Computed values

ScIn2AlN4 [R-3m], +3.6% biaxial strain in the (0001) plane
functional: PBEsol
V/N: 12 Å3/atom